Calculated properties

compound & case & functional & remark & smallest bonded Hf–O distance [Å] & longest Hf–O bond length [Å] & smallest bonded Hf–F distance [Å] & longest Hf–F bond length [Å] & d(Hf–S_ads) [Å] \\
\hline
fluorinated monoclinic HfO2(-111), with 18.3 F per nm² & surface Hf atom (bonded to 3 O and 4 F, and to S of the adsorbate; 2.1 Å below the adsorbate-free surface's top heavy atom) beside intact adsorbed MeSH, coverage 0.76 per nm² & r2SCAN+rVV10 & the surface is metastable, as it has a lower form; a bond of the surface opens & 1.95 & 2.28 & 2.04 & 2.37 & 2.92 \\